Computed values

BaSi$_{7}$P$_{10}$ in No. 1 by r2SCAN+SOC => spin splitting ΔE$_{VB}$ 1 meV, magnitude of the conduction-band spin splitting 0.00 meV